Computed values

DD-RSH-CAM gives Ru_Si in zinc-blende GeSi a distance from the Ru atom to its nearest neighbour, Ge (charge 0) of 2.36 Å, a displacement of the Ru atom from the lattice site (charge 0) of 0.08 Å, a distance from the Ru atom to its nearest neighbour, Ge (charge -1) of 2.35 Å and a displacement of the Ru atom from the lattice site (charge -1) of 0.09 Å.